Within r2SCAN meta-GGA, grain boundary diffusion of P along the Σ7 (321)[-111] symmetric tilt boundary in fcc Rh (remark: this method missed its lab check) is found to have an E(substitutional P) − E(most stable P state there) of 0.05 eV, a relative energy of the substitutional P–vacancy pair on Rh sites, referenced to the most stable P state there of 0.78 eV and an energy of the P interstitial/interstitialcy relative to the lowest-energy P configuration there of 0.00 eV.

Within r2SCAN meta-GGA, diffusive transport of phosphorus along the Rh(111)/TiN(111) coincidence interface (TiN terminated by Ti) (matched at 16:13 surface cells, rotated by 13.9°, TiN strained by -0.4% and -0.4%) (remark: this method missed its lab check; an idealized interface) is found to have an E(substitutional P) − E(most stable P state there) of 0.00 eV and an energy of the P interstitial/interstitialcy relative to the lowest-energy P configuration there of 1.14 eV.